First-principles data

When Mg3BeC2 (Pn-3m) is calculated with HSE06 (remark: doubtful: the cell and its end members may not have kept one structure), the energy of mixing from Mg2C and Be2C in the Fm-3m structure is 252.9 meV/atom.
We ran PET-MAD-S 1.6 (machine-learned potential) on MgBeC (F-43m) and found that its energy of mixing from Mg2C and Be2C in the Fm-3m structure is 232.3 meV/atom.